{"formula": "copper dialuminide (CuAl2)", "sg": "I4/mcm, no. 140", "case": "freestanding NW (wire axis ∥ [110], D = 1.35 nm), 84 atoms per unit cell, composition Al56Cu28, T = 300 K, transport along the wire axis", "xc": "RPBE on rescaled r2SCAN geometries", "remark": "not checked against measurements", "ballistic-limit conductance (chemical potential shift Δμ = +0.1 eV) [G₀]": 8.02, "ballistic-limit conductance (chemical potential shift Δμ = +0.2 eV) [G₀]": 6.50}